Computed values

Crystal	Symmetry	System	Functional	Remark	Result
LiAsN2	I-42d	-	r2SCAN+rVV10	-	formation energy from the elements -0.3 eV per atom
Ga2 O7 Sr1 Y2	I4/mmm, No. 139	-	a fit to the RPA's screening (on r2SCAN's bands)	-	inverse screening length μ 1.46 Å⁻¹
Li1 Sb2 Sc3 Te2	R-3m, No. 166	-	r²SCAN	-	net magnetization 0.0 μB/atom
Ag1 Cu1 Sb2 Se4	P21/m, No. 11	-	r2SCAN+D4	-	net magnetization 0.0 μB/atom
Ba8Sr8Ca7GdMo8O47N	P1	-	r²SCAN	-	volume per atom 14 Å^3/atom
Pr3Sm2Ge3	P63/mcm	-	r²SCAN	4f moments left out; the magnetic order is undecided	largest site-resolved magnetic moment 0.09 μB; magnetisation μ0M 0.04 T; absolute value of the spin polarization at EF 1 %; energetic preference for ferromagnetism over the lowest-lying alternative ordering 1 meV per magnetic atom
As1 C1 Nb1 Zr1	P-6m2, No. 187	-	r²SCAN	-	net magnetization 0.0 μB/atom
Li1 S16 Tl1 Zn14	P3m1, No. 156	-	r2SCANh	-	volume per atom 20 Å^3/atom
Hg1 O4 Si2	Imma, No. 74	-	HSE06	-	calculated bandgap energy 3.4 eV
Lu3CuO6	P-1	-	r2SCAN+U	-	elongation of the equilibrium crystal habit 1.12; flatness of the equilibrium crystal shape 1.18; largest {hkl} Wulff area fraction 34 %; surface energy weighted by Wulff facet area fractions 1.25 J m⁻²; formation energy of a 5-nanometer particle -2.973 eV per atom; sphericity (Wulff construction) 0.87
Sc2Sn2Ta2N3	P-3m1	-	r²SCAN	-	net magnetization 0.0 μB/atom
Cu2CdGeTeSe3	Cm	(001) surface	band alignment (HSE06, as a correction to r2SCAN+rVV10)	from the mean of two faces 0.3 eV apart	band-edge margin for hydrogen production at pH 7 with the HSE06 hybrid functional -0.31 eV; depth of the valence band edge below the water oxidation level at pH 7 with the HSE06 hybrid functional -0.13 eV; HSE06 limiting driving force for water splitting at pH 7 on the most stable surface -0.31 eV